{"formula": "Ca3Hf2TaN6", "sg": "C2/m", "xc": "HSE06", "density of states within about 0.4 eV of the Fermi energy [states/eV per atom]": 0.134}
{"formula": "W2MoGe3Si3", "sg": "Fmm2", "case": "Ga substituting for Si (GaSi) (next to 1 Ge, 4 Mo, 4 Si and 1 W), 1-in-12 replacement", "xc": "r2SCAN+SOC", "density of states within about 0.4 eV of the Fermi energy [states/eV per atom]": 0.200}
{"formula": "Au5In9Sn", "sg": "Cm", "case": "Pd substituting for Au (PdAu) (site 1 of 5), 1-in-15 replacement", "xc": "HSE06", "density of states within about 0.4 eV of the Fermi energy [states/eV per atom]": 0.313}
{"formula": "LaNiAl4Ge2", "sg": "R-3m", "xc": "HLE17", "remark": "doubtful: the average over energy may be far from the value at the Fermi level itself, and can even change the other way", "density of states within about 0.4 eV of the Fermi energy [states/eV per atom]": 0.379}
{"formula": "ε-Fe5Al8", "case": "Os substituting for Fe (OsFe) (13-fold site), 1-in-10 replacement", "xc": "AM05", "density of states within about 0.4 eV of the Fermi energy [states/eV per atom]": 0.558, "spin polarization near EF [%]": -49.18, "maximum atom-resolved spin moment [Bohr magnetons]": 2.040}
{"formula": "Cu6InSi", "sg": "Pmm2", "xc": "PBEsol", "density of states within about 0.4 eV of the Fermi energy [states/eV per atom]": 0.288}
{"formula": "Ti8N4O", "sg": "P-4m2", "case": "neutral N vacancy (site 3 of 3), 26-atom cell", "xc": "TM", "density of states within about 0.4 eV of the Fermi energy [states/eV per atom]": 0.631}
{"formula": "Y2Pd5Si2", "sg": "P4/mmm", "case": "As substituting for Si (AsSi), 1-in-8 replacement", "xc": "HSE06", "density of states within about 0.4 eV of the Fermi energy [states/eV per atom]": 0.244}
{"formula": "WPt9Cu2", "sg": "P4/mmm", "case": "neutral Cu on the Pt site (CuPt) (site 3 of 4), 48-atom simulation cell", "xc": "r2SCAN", "density of states within about 0.4 eV of the Fermi energy [states/eV per atom]": 0.846}
{"formula": "ordered Sn0.2Ge0.8", "sg": "Cm", "case": "neutral Ge vacancy (VGe) (site 8 of 8), 30-atom simulation cell", "xc": "TASK", "density of states within about 0.4 eV of the Fermi energy [states/eV per atom]": 0.186}
{"formula": "BaCu2InS4", "sg": "I-42m", "xc": "r2SCAN", "density of states within about 0.4 eV of the Fermi energy [states/eV per atom]": 0.342}
{"formula": "1T-TiSe2", "sg": "P-3m1", "case": "Co substituting for Ti, 1 in 9", "xc": "r2SCAN", "density of states within about 0.4 eV of the Fermi energy [states/eV per atom]": 0.239}
{"formula": "Fe4Rh4Ni5", "sg": "P-1", "case": "neutral Ni on the Rh site (NiRh), 26-atom simulation cell", "xc": "r2SCAN+rVV10", "density of states within about 0.4 eV of the Fermi energy [states/eV per atom]": 0.672, "spin polarization near EF [%]": -42.48, "total spin magnetic moment of the cell [Bohr magnetons]": 39.16, "maximum atom-resolved spin moment [Bohr magnetons]": 3.274}
{"formula": "Hf3Te", "sg": "P1", "case": "P substituting for Te (PTe), 1-in-8 replacement", "xc": "HSE06", "density of states within about 0.4 eV of the Fermi energy [states/eV per atom]": 0.485}
{"formula": "Ba2Mg3In4Al", "sg": "C222", "xc": "PBEsol", "density of states within about 0.4 eV of the Fermi energy [states/eV per atom]": 0.449}
{"formula": "Mg2Pd4AuBi", "sg": "R-3m", "case": "neutral Au vacancy (VAu), 32-atom simulation cell", "xc": "HSE06", "density of states within about 0.4 eV of the Fermi energy [states/eV per atom]": 0.310}